Calculations on the aqueous cleavage of the Ti-N bond of Ti(OOH)(OH)2-NHTi(OH)3 (a cluster model of titanium nitride in peroxide) by HO2⁻ (keeping its O-O bond) (with 3 extra explicit water molecules and 1 M etchant, route where the new group first attaches to the metal) with PBE0-D3(BJ)/SMD//B3LYP-D4 (remark: this method missed its lab check; no saddle was found, so a constrained structure stands in for it; includes the metal's uptake of water; the metal may hold too few waters; forms with a further bridge, which can be much lower, were left out) yield a Gibbs energy of the first transition state relative to the separated reactants (Ti-O forms, 25 °C) of -30.7 kJ/mol.
With harmonic transition-state theory on optB88-vdW//rev-vdW-DF2, we obtain for the reaction HCl* → Cl* + H* on Al/Ir-terminated IrAl(110) (remark: the same calculation in rev-vdW-DF2 missed its lab check on barriers; the saddle is mainly another motion than the bond's breaking) a log10 of the forward rate constant in s⁻¹ (200 °C) of 11.4, a log10 of the forward rate constant in s⁻¹ (300 °C) of 11.5, a log10 of the forward rate constant in s⁻¹ (400 °C) of 11.6, a log10 of the backward rate constant in s⁻¹ (300 °C, per site at unit coverages) of 0.5 and a log10 of the reaction probability per collision from the gas (300 °C) of -0.3.
With LAK on r2SCAN geometries, we obtain for an O atom (bonded to 1 In, 1 Ga and 2 Zn; 3.54 Å from the defect) at interstitial H (charge -1; as H on metal; nearest metals Zn at 1.8 Å, In at 1.9 Å, Zn at 2.4 Å, In at 3.3 Å and Zn at 3.4 Å) in a-InGaZnO (In:Ga:Zn = 2:1:2) (remark: such values missed their lab check; a learned potential made the glass; usually not the lowest form at this charge) a quadrupole coupling C_Q of ¹⁷O of -2.01 MHz.
Calculations on the reaction AlF2I* → AlFI* + F* on Al/Ni-terminated NiAl(110) with harmonic transition-state theory on RPBE//rev-vdW-DF2 (remark: a bond is so stretched that an adsorbate may be little more than its pieces) yield a log10 of the forward rate constant in s⁻¹ (200 °C) of 6.6, a log10 of the forward rate constant in s⁻¹ (300 °C) of 7.6 and a log10 of the forward rate constant in s⁻¹ (400 °C) of 8.3.
With r2SCAN+rVV10//rev-vdW-DF2, we obtain for the elementary step Al(CH₃)Cl* + * → Al(CH₃)* + Cl* on Al₃Ti(110) with Al termination (remark: the same calculation in rev-vdW-DF2 missed its lab check; the top lies below the separated reactants or products) an activation barrier from the adsorbed reactant of 0.25 eV.
With ωB97M-V/C-PCM//B3LYP-D4, we obtain for the aqueous cleavage of the Si-O bond of Si(CH=CH2)(OH)2-OSiH3 (a cluster model of a low-k film or a silane's monolayer) by HF (3 further explicit waters, etchant at 1 mol/L, associative path) (remark: this method missed its lab check) a Gibbs energy of the reactant complex relative to the separated reactants (25 °C) of 23.0 kJ/mol, a Gibbs energy of the first transition state relative to the separated reactants (Si-F forms and 2 H transfers, 25 °C) of 67.5 kJ/mol, a Gibbs energy of the first intermediate relative to the separated reactants (adduct, 25 °C) of 55.7 kJ/mol, a Gibbs energy of the second intermediate relative to the separated reactants (adduct, 25 °C) of 41.9 kJ/mol and a Gibbs energy of the product complex relative to the separated reactants (25 °C) of 9.8 kJ/mol.
With rev-vdW-DF2, we obtain for COOH adsorbed on Si-terminated tetragonal MoSi2(112) a net Bader charge on the adsorbate of -0.84 e, a work function change on adsorption (one adsorbate per 1.24 nm²) of 0.14 eV and a highest harmonic wavenumber of the adsorbate of 3035 cm-1.
Calculations on Ge (Fd-3m) with P on 1.85% of the Ge sites (8.1×10²⁰ cm⁻³) (periodic array of neutral dopants, at the undoped r2SCAN lattice, no spin-orbit coupling, conduction band edge taken at L) with HSE06 on r2SCAN geometries (remark: this method missed its lab check; the Fermi level is uncertain; the sampled k-points may miss some valleys) yield a Fermi level above the valence band edge of 1.124 eV and a rise of the absorption edge of 0.446 eV.
With PBEsol, we obtain for Cl migration by the interstitial mechanism in wurtzite GaN (P63mc) (path: the lowest for long-range travel, charge +1) (remark: a rival form or path lies close; not checked against measurements) a lowest principal value of the saddle's elastic dipole less the ground state's orientation average (positive if it expands the crystal) of -10.7 eV, a middle principal value of the saddle's elastic dipole less the ground state's orientation average (positive if it expands the crystal) of 1.6 eV and a highest principal value of the saddle's elastic dipole less the ground state's orientation average (positive if it expands the crystal) of 14.8 eV.
With RPBE on r2SCAN+rVV10 geometries, we obtain for ferroelectric t-BaTiO₃(001) (P4mm) between (001)-oriented gold plates with no voltage across them (17 cation planes thick, ending in BaO, fcc Au strained to fit the film, abrupt single-domain model) (remark: the same calculation in HSE06 missed its lab check) an electron barrier (interface that the polarization points away from) of 1.23 eV, an electron barrier (interface that the polarization points toward) of 0.76 eV, a hole barrier (interface that the polarization points away from) of 0.67 eV and a hole barrier (interface that the polarization points toward) of 1.14 eV.
Calculations on a 6-atom W cluster on monolayer 1T-PtSe2 (unreacted with the surface) with rev-vdW-DF2 (remark: the same calculation in r2SCAN+rVV10 missed its lab check; a larger cell may hold a lower, longer shape; rests on an intact structure that is metastable against reacting with the surface; the flat form isn't level) yield an energy of the heaped or upright form less the flat-lying form of -3.02 eV.
Calculations on an O atom (neighbours Ga at 1.87 Å (which has 4 O), In at 2.03 Å (5 O), In at 2.19 Å (5 O); 2.39 Å from the defect) at an O vacancy (charge +2; the missing O was bonded to 1 In and 2 Zn; nearest metals Zn at 2.2 Å, In at 2.4 Å, Zn at 3.0 Å, Ga at 3.1 Å and Ga at 3.2 Å) in amorphous InGaZnO4 of low density (5.24 g/cm³) with HSE06 ΔSCF on r2SCAN geometries (remark: not checked against measurements; a learned potential made the glass; without the cell's charged background, about 0.2 eV higher per unit of positive charge) yield a core-level O 1s binding-energy shift (relative to its element's mean in the defect-free film) of 0.83 eV.
Calculations on gaseous GaH(NMe2)2 (name: bis(dimethylamido)hydridogallium) with r2SCAN-D4//ωB97X-D3(BJ) (remark: not checked against measurements; the ion is at best metastable) yield an adiabatic electron affinity of 0.14 eV and an anion vertical detachment energy of 1.21 eV.
With r2SCAN on r2SCAN+rVV10 geometries, we obtain for an isolated slab with 8 metal-atom layers built from bulk ferroelectric Pca21 HfO₂ in the (011) orientation (c-axis polarization, 37 Å² cell, 3 H₂O added to each surface, 1 H⁺ relocated from the positively poled to the negatively poled surface) (remark: not checked against measurements; rough, as the bare film leaves this phase) an energy change from the bare film (per cell, taking up H2O, negative if favorable) of -7.705 eV.
Calculations on a Zn atom (bonded to 4 O at 1.98 to 2.08 Å) in a-InGaZnO (In:Ga:Zn = 2:1:3) (defect-free quenched configuration #1) with LAK on r2SCAN geometries (remark: such values missed their lab check; a learned potential made the glass) yield a quadrupole coupling C_Q of ⁶⁷Zn of 17.4 MHz.
Calculations on Y on Zr's site in ZrSiO4 (I41/amd) (in its lowest form at each charge) with DD-r2SCAN (remark: the supercell may bias an open shell's anisotropy; not checked against measurements) yield a lowest principal value of the elastic dipole (positive if it expands the crystal) (charge +1, Fermi level at the valence band top) of 13.1 eV, a middle principal value of the elastic dipole (positive if it expands the crystal) (charge +1, Fermi level at the valence band top) of 17.3 eV and a highest principal value of the elastic dipole (positive if it expands the crystal) (charge +1, Fermi level at the valence band top) of 18.4 eV.
With ωB97M-V//PBE0-D3(BJ), we obtain for the gas-phase reaction In(iPr-amd) + H2O → In(OH) + HiPr-amd (iPr-amd: N,N'-diisopropylacetamidinato) (remark: not checked against measurements) a reaction enthalpy at 298 K of 15.6 kJ/mol, a Gibbs energy of reaction at 298 K and 1 bar of 9 kJ/mol, a Gibbs energy of reaction at 500 K and 1 bar of 3 kJ/mol and a Gibbs energy of reaction at 700 K and 1 bar of -4 kJ/mol.
With ωB97M-V//ωB97X-D3(BJ), we obtain for gaseous Ru(CO)(PF3) (name: carbonyl(trifluorophosphine)ruthenium) (remark: a ground state's spin is unsure) a Ru 4d share of the orbital emptied by vertical ionization of 82 %, a Ru 5s share of the orbital emptied by vertical ionization of 12 % and a root-mean-square radius of the orbital emptied by vertical ionization of 1.3 Å.
Calculations on the reaction O-H* + Ru(EtCp)2 → O-Ru(EtCp)* + EtCpH (Ru(EtCp)2 = bis(ethylcyclopentadienyl)ruthenium) at a full inhibitor layer of butanal (bound by butanal + H* → C4H9O*; 3.0 per nm²), less one molecule per cell, on hydroxylated ZrO₂(-111) in the monoclinic phase, with 4.5 bridging OH/nm² (slab cell with a surface area of 1.33 nm²) with rev-vdW-DF2//r2SCAN+rVV10 (remark: not checked against measurements) yield a reaction energy (from the separated reactants to the adsorbed products) of 1.34 eV.
Calculations on an ordered monolayer of the carboxylic acid C5H10O2 (R-COOH → RCOO* + H*, R = butyl, H* on a surface anion) on anatase-type TiO₂ with a clean exposed (101) plane (molecular coverage 3.45 nm⁻², 2 per periodic cell) with rev-vdW-DF2 yield a number of gauche bonds in the tails of 0 per cell, a mean number of bonds to the surface of 1.5 per molecule and a mean bond length from the molecule's O to the surface's Ti of 2.04 Å.
With PBEsol, we obtain for vacancy-compensated Ni-doped Pca2₁ HfO₂, Ni on 6.25% of cation sites and vacancies on 3.12% of O sites (unstressed, one Hf₃₀Ni₂O₆₂ special quasi-random structure, single-domain, long axis labelled 1, positive 3 along the polarization relative to the fluorite parent phase) (remark: not checked against measurements) an elastic constant C44 of 77 GPa, an elastic constant C55 of 78 GPa and an elastic constant C66 of 106 GPa.
With r2SCAN, we obtain for an O atom (bonded to 3 Ga; 2.81 Å from the defect) at interstitial H (charge -1; as H on metal; nearest metals Ga at 1.6 Å, Ga at 2.4 Å, Ga at 2.6 Å, Ga at 2.9 Å and Ga at 2.9 Å) in amorphous Ga₂O₃ (remark: such values missed their lab check; a learned potential made the glass; the structure isn't a minimum in HSE06; usually not the lowest form at this charge) a quadrupole coupling C_Q of ¹⁷O of 5.96 MHz and a field-gradient asymmetry η of 0.32.
With RPBE, we obtain for the exchange of a solute Rh atom with a neighboring Ir vacancy in Ir (Fm-3m) (jump distance 2.72 Å, fractional displacement (0, 0.5, 0.5)) (remark: not checked against measurements) an energy barrier of 2.04 eV.
Calculations on a 3-layer stack of BN in Ab Ca Ab stacking (sites lettered from the bottom, anions in capitals) with rev-vdW-DF2 (remark: not checked against measurements) yield a lattice constant (fixed at the lone layer's) of 2.509 Å, an interlayer binding energy (per interface) of 20.84 meV/Å², an electrostatic potential step (vacuum above minus below) of 0.0 mV and an out-of-plane 2D polarization (positive upward) of 0.000 pC/m.